crystal; system; functional; remark; result
β-Si3N4(0001) surface with 6.0 NH2 and 6.0 NH groups per nm²; "N atom (in a molecule with no bond to the surface; bonded to 2 C and Sn; accepting an H bond from N; one of 4 alike) of intact adsorbed Sn(NMe2)4, adsorbed at a surface density of 0.67 × 10¹⁴ per cm²"; r2SCAN on r2SCAN+rVV10 geometries; -; "Bader charge of N (ground state) -1.30 e; Bader charge of N (with the core hole, counting its charge) -1.19 e; adsorbate's gain of Bader electrons with the core hole (which overstates the charge transfer) 0.07; range of the initial-state N 1s shifts over the like atoms (highest less lowest) 0.14 eV"
AlN(0001) with 75% OH and 25% H2O on the top-layer Al sites; N atom (bonded to 2 C and Hf) of intact adsorbed Hf(NMe2)4, adsorbed at a surface density of 1.00 × 10¹⁴ per cm²; r2SCAN on r2SCAN+rVV10 geometries; "the slab has an unscreened polarization field; the surface is metastable, as it has a lower form; at best metastable, as a reacted form is lower"; "Bader charge of N (ground state) -1.30 e; Bader charge of N (with the core hole, counting its charge) -1.20 e; adsorbate's gain of Bader electrons with the core hole (which overstates the charge transfer) 0.13"
distorted, bare (100) slab of cubic TaN; N atom (bonded to 3 C, and to Ta of the surface) of intact adsorbed NMe3, adsorbed at a surface density of 0.65 × 10¹⁴ per cm²; r2SCAN on r2SCAN+rVV10 geometries; "the thin slab distorts; the surface is metastable, as it has a lower form"; Bader charge of N (ground state) -1.13 e
F-terminated amorphous SiO2 (4.1 F nm⁻²); "N atom (bonded to 2 C and Hf; one of 3 alike) of intact adsorbed Hf(NEtMe)4, adsorbed at a surface density of 0.69 × 10¹⁴ per cm²"; r2SCAN on r2SCAN+rVV10 geometries; "one small patch, and a learned potential made the glass; the surface is metastable, as it has a lower form"; "Bader charge of N (ground state) -1.30 e; Bader charge of N (with the core hole, counting its charge) -1.20 e; adsorbate's gain of Bader electrons with the core hole (which overstates the charge transfer) 0.08; range of the initial-state N 1s shifts over the like atoms (highest less lowest) 0.24 eV"
amorphous HfO2 with 6.7 OH per nm²; "N atom (in C4H12HfN2; bonded to 2 C and Hf) of the adsorbed product of the step O-H* + O-Hf(NMe2)3* → (O)2Hf(NMe2)2* + HNMe2 (earlier: Hf(NMe2)4 binds at O-H and loses NMe2 as HNMe2), coverage 0.84 per nm²"; r2SCAN on r2SCAN+rVV10 geometries; "one small patch, and a learned potential made the glass; the product may have lower forms"; "Bader charge of N (ground state) -1.31 e; Bader charge of N (with the core hole, counting its charge) -1.20 e; adsorbate's gain of Bader electrons with the core hole (which overstates the charge transfer) 0.22"
TiN(111)/Hf0.5Zr0.5O2 (orthorhombic)/TiN(111) + 5.6 O/nm²; "N atom (bonded to 6 Ti at 2.13 to 2.14 Å; 3.0 Å from the defect's centre; 3.5 Å into the electrode from the electrode's outer plane that the polarization points away from) at an N vacancy (1.1 Å into the electrode from the electrode's outer plane that the polarization points towards) in a stack"; r2SCAN; "one small model of the interface; the oxide has a head-to-head domain wall"; Bader charge of N (ground state) -1.85 e
clean TiN(100); "N atom (in C6H14N; bonded to 2 C, and to Ti of the surface) of the adsorbed product of the step SiH3* → SiH2* + H* (earlier: SiH3(NiPr2) dissociates at its bond to NiPr2), adsorbed at a surface density of 0.86 × 10¹⁴ per cm²"; r2SCAN on r2SCAN+rVV10 geometries; the product may have lower forms; "Bader charge of N (ground state) -1.20 e; Bader charge of N (with the core hole, counting its charge) -1.17 e; adsorbate's gain of Bader electrons with the core hole (which overstates the charge transfer) 0.56"
zircon (ZrSiO4); N_O–F_O pair, charge 0, atom: N with 1 Si at 1.62 Å and 2 Zr at 2.08 to 2.14 Å, part of the defect; r2SCAN; -; Bader charge of N (ground state) -1.91 e
wurtzite GaN; Zn_Ga–Al_Ga pair, in the q = -1 charge state; r2SCAN; -; "Bader charge of N (one atom 1.1 Å from the defect's centre) -1.81 e; Bader charge of N (mean over 2 atoms 2.5 Å from the defect's centre) -1.81 e; Bader charge of N (mean over 2 atoms 2.6 Å from the defect's centre) -1.61 e; Bader charge of Ga (mean over 4 atoms 2.7 Å from the defect's centre) 1.61 e; Bader charge of N (one atom 3.3 Å from the defect's centre) -1.80 e; Bader charge of N (one atom 3.4 Å from the defect's centre) -1.61 e"
bare Si0.5Ge0.5(100), with buckled dimers (p(2×2)); N atom (bonded to 2 H and N) of intact adsorbed N2H4, coverage 0.82 per nm²; r2SCAN on r2SCAN+rVV10 geometries; one random arrangement of the alloy; Bader charge of N (ground state) -0.74 e
OH-terminated m-ZrO2(-111) (4.5 bridging OH nm⁻²); "N atom (in C16H41HfN4; bonded to H, 2 C and Hf; donating an H bond to O) of reacted Hf(NEt2)4 (turned into C16H41HfN4 (with H from the slab, on O)), adsorbed at a surface density of 0.56 × 10¹⁴ per cm²"; r2SCAN on r2SCAN+rVV10 geometries; other products may be lower; "Bader charge of N (ground state) -1.22 e; Bader charge of N (with the core hole, counting its charge) -1.22 e; adsorbate's gain of Bader electrons with the core hole (which overstates the charge transfer) 0.10"
bare Ge(100), with buckled dimers (p(2×2)); "N atom (in C2H6N; bonded to 2 C, and to Ge of the surface) of the adsorbed product of the step Zr(NMe2)4 → Zr(NMe2)3* + NMe2*, coverage 0.78 per nm²"; r2SCAN on r2SCAN+rVV10 geometries; the product may have lower forms; "Bader charge of N (ground state) -1.25 e; Bader charge of N (with the core hole, counting its charge) -1.19 e; adsorbate's gain of Bader electrons with the core hole (which overstates the charge transfer) 0.31"
W(110)-(2×1)-O (θ = 1/2, 3-fold hollow sites); "N atom (in C2H6N; bonded to 2 C, and to 2 W of the surface) of the adsorbed product of the step Ti(NMe2)4 → Ti(NMe2)3* + NMe2*, adsorbed at a surface density of 0.88 × 10¹⁴ per cm²"; r2SCAN on r2SCAN+rVV10 geometries; the product may have lower forms; "Bader charge of N (ground state) -1.21 e; Bader charge of N (with the core hole, counting its charge) -1.18 e; adsorbate's gain of Bader electrons with the core hole (which overstates the charge transfer) 0.55"
amorphous Al2O3 with 7.2 OH groups/nm²; "N atom (in C16H41N4Ta; bonded to H, 2 C and Ta; donating an H bond to O) of reacted Ta(NtBu)(NEt2)3 (turned into C16H41N4Ta (with H2 from the slab, on O)), adsorbed at a surface density of 0.45 × 10¹⁴ per cm²"; r2SCAN on r2SCAN+rVV10 geometries; "one small patch, and a learned potential made the glass; the surface is metastable, as it has a lower form; other products may be lower"; "Bader charge of N (ground state) -1.24 e; Bader charge of N (with the core hole, counting its charge) -1.22 e; adsorbate's gain of Bader electrons with the core hole (which overstates the charge transfer) 0.11"
2×1-reconstructed Si(100) slab with both atoms of every dimer singly F-terminated; "N atom (in C8H24N4Zr; bonded to 2 C and Zr; one of 2 alike) of reacted Zr(NMe2)4 (split into C4H12F2N2Zr (with F2 from the slab, with no bond to the surface) and 2 × C2H6N (on Si)), adsorbed at a surface density of 0.85 × 10¹⁴ per cm²"; r2SCAN on r2SCAN+rVV10 geometries; other products may be lower; "Bader charge of N (ground state) -1.27 e; Bader charge of N (with the core hole, counting its charge) -1.21 e; adsorbate's gain of Bader electrons with the core hole (which overstates the charge transfer) 0.21; range of the initial-state N 1s shifts over the like atoms (highest less lowest) 0.21 eV"